## reaction Ir(MeCp)(cod)* → Ir(cod)* + (MeCp)* on Ir(111) precovered with 3.7 NH per nm², 1.61 nm² cell, cod: 1,5-cyclooctadiene
rev-vdW-DF2 results
remark: the layer has a lower arrangement that the search missed; the barrier may be too high, as the path starts above the reactants' lowest state; the search may have missed a lower arrangement of the layer; the saddle is mainly another motion than the bond's breaking
breaking Ir-C bond distance at the TS: 2.13 Å
imaginary frequency of the transition state (magnitude, rigid slab): 64 cm^-1
q_ads(TS), net Bader charge: 0.21 e
ZPE difference between transition state and initial state: -0.11 eV